With DD-RSH-CAM, we obtain for As on O's site in HfO2 (space group P42/nmc) a shortest As–Hf bond length, q = -1 of 2.46 Å and an As dopant offset from the lattice site at q = -1 of 0.44 Å.